Simulation summary

Ni4CaAs2 (No. 136), interstitial hydrogen atom (H_i) | r2SCAN (remark: in a cell of 28 atoms) | binding energy of a single interstitial H atom: 0.06 eV | effective volume of one added hydrogen atom: 3.7 Å3
Fe4CoAl (P4/mmm), interstitial H | r2SCAN | binding energy of a single interstitial H atom: -0.33 eV | effective volume of one added hydrogen atom: 3.4 Å3 | change in total magnetization of the cell upon insertion of one H atom: 0.11 Bohr magnetons | net magnetic moment reduction caused by one added H atom: -0.11 Bohr magnetons
antifluorite dimagnesium stannide, interstitial hydrogen atom (H_i) | r2SCAN (remark: may include the filling of a band) | binding energy of a single interstitial H atom: -1.17 eV
NiP2 (nickel diphosphide) (No. 58), interstitial hydrogen atom (H_i) | r2SCAN | binding energy of a single interstitial H atom: -1.06 eV | effective volume of one added hydrogen atom: 6.3 Å3 | change in total magnetization of the cell upon insertion of one H atom: 0.00 Bohr magnetons
Ni4GeP (No. 62), interstitial hydrogen atom (H_i) | r2SCAN | binding energy of a single interstitial H atom: -1.02 eV | effective volume of one added hydrogen atom: 3.3 Å3 | change in total magnetization of the cell upon insertion of one H atom: 0.00 Bohr magnetons
PtBa2 (No. 62), interstitial hydrogen atom (H_i) | r2SCAN | binding energy of a single interstitial H atom: 0.43 eV | effective volume of one added hydrogen atom: -9.4 Å3 | change in total magnetization of the cell upon insertion of one H atom: 0.00 Bohr magnetons
Mo3W28N48 (No. 157), interstitial hydrogen atom (H_i) | r2SCAN | binding energy of a single interstitial H atom: 2.25 eV | effective volume of one added hydrogen atom: 0.0 Å3 | change in total magnetization of the cell upon insertion of one H atom: -1.45 Bohr magnetons
InZnAu4Ca (No. 119), interstitial hydrogen atom (H_i) | r2SCAN | binding energy of a single interstitial H atom: -0.46 eV | effective volume of one added hydrogen atom: 8.2 Å3 | change in total magnetization of the cell upon insertion of one H atom: 0.00 Bohr magnetons